DFT results

[vdW-DF2] NH adsorbed on bare W(110), coverage 0.88 per nm², intact: shortest bond from adsorbate N to surface W = 2.14 Å